Calculated properties

compound  case  theory  remark  energy with respect to surface-adsorbed H [eV]
H absorbed interstitially just under the (0001) surface of Ru  weakest-bound H at 10.5 atoms/nm² (6/cell), most stable site at 2.15–4.3 Å depth, others still adsorbed  rev-vdW-DF2  this method missed its lab check on pure metals; reference state: metastable, as a structure with another adatom moved lies lower  0.92
H absorbed interstitially just under the (110) surface of Mo  weakest-bound H at 14.3 atoms/nm² (8/cell), most stable site at 2.15–4.3 Å depth, others still adsorbed  BEEF-vdW on rescaled rev-vdW-DF2 geometries  the same calculation in rev-vdW-DF2 missed its lab check on pure metals  1.23